First-principles data

mercury tungsten oxide (Hg2W2O7) (P2/c, No. 13) by r2SCAN meta-GGA → ΔE for O2 release 2.41 eV per molecule, weight fraction released as O2 in the first step 1.8 %
LiNbO3-type LiUO3 by r²SCAN+U → ΔE for O2 release 5.60 eV per molecule, weight fraction released as O2 in the first step 1.8 %
wolframite-type MnMoO4 (P2/c), species: O2 by r²SCAN+U → ΔE for O2 release 4.32 eV per molecule, weight fraction released as O2 in the first step 5.0 %
orthorhombic perovskite SrRuO3, species: O2 by r2SCAN meta-GGA → ΔE for O2 release 3.97 eV per molecule, weight fraction released as O2 in the first step 3.4 %
CuNi2O4 (Fd-3m) by r2SCAN meta-GGA → ΔE for O2 release 1.43 eV per molecule, weight fraction released as O2 in the first step 2.3 %
aluminum iridium oxide (AlIr2O6) (P4_2/mnm, No. 136), species: O2 by r2SCAN meta-GGA → ΔE for O2 release 0.95 eV per molecule, weight fraction released as O2 in the first step 1.6 %
LiTi2O4 spinel, species: O2 by r2SCAN meta-GGA → ΔE for O2 release 9.23 eV per molecule, weight fraction released as O2 in the first step 9.6 %
chromium titanium oxide (CrTi2O5) (P-1, No. 2) by r²SCAN+U → ΔE for O2 release 7.93 eV per molecule, weight fraction released as O2 in the first step 11.7 %